Computed values

Compound  Symmetry  System  Theory  Substitution energy [eV]
La2IrAu3Al4  C222  silver on the gold site (AgAu) (4-fold site), 1 in 9  PET-OMat-S (machine-learned potential)  0.8
In4AlAsSb4  Imm2  Sn substituting for Sb (site 2 of 4), 1 in 12  DFT-r2SCAN  1.0